According to PBEsol, a random distribution of As on the Ru sublattice of Ru (P6_3/mmc) (12.0 for every 100 atomic sites of the perfect crystal) has a density of states at the Fermi level of 0.85 states/(eV atom).
At the PBEsol + non-self-consistent spin-orbit coupling on rescaled r2SCAN geometries level, a substrate-free layer, 0.44 nm thick, parallel to the (100) plane of TaN (Fm-3m) (thickness of 2 atomic planes) shows a density of states at the Fermi level of 0.555 states/(eV atom).
According to PBEsol, non-crystalline Ta72Al18C10 (quenched from the melt) (remark: a learned potential made the glass) has a N(E_F) of 0.68 states/(eV atom).
According to r2SCAN, a freestanding nanowire (growth direction [110], diameter 0.42 nm) of TaC (Fm-3m) (wire stoichiometry Ta2C2, 4 atoms in the 1D unit cell) (remark: magnetic here, unlike the bulk, perhaps spuriously) has a broadened density of states at the Fermi level (E_F in the band gap) of 0.0200 states/(eV atom).
At the r2SCAN on PBEsol geometries level, a random distribution of Pt on the Ti sublattice of TiSi2 (Fddd) (Ti-site fraction 9%, overall site fraction 2.9/100) shows a density of states at the Fermi level of 0.31 states/(eV atom).
According to LDA on PBEsol geometries, Si lattice sites left vacant at random in CoSi (P2_13) (6.2 per 100 lattice sites, i.e. 12% of the Si sublattice, ferromagnetic initialization) (remark: not fully relaxed) has a density of states at the Fermi level of 0.81 states/(eV atom).
At the PBEsol on rescaled r2SCAN geometries level, a substrate-free layer, 0.4 nm thick, parallel to the (001) plane of Pt2Si (I4/mmm) (3 atomic planes, top and bottom surfaces terminated by silicon) shows a density of states at the Fermi level of 0.128 states/(eV atom).
According to PBEsol, a random distribution of Ag on the Cu sublattice of Cu (Fm-3m) (12.0 for every 100 atomic sites of the perfect crystal) has a density of states at the Fermi level of 0.30 states/(eV atom).
According to PBEsol, non-crystalline Ta45C30N25 (quenched from the melt) (remark: some light atoms bonded to each other; a learned potential made the glass) has a N(E_F) of 0.30 states/(eV atom).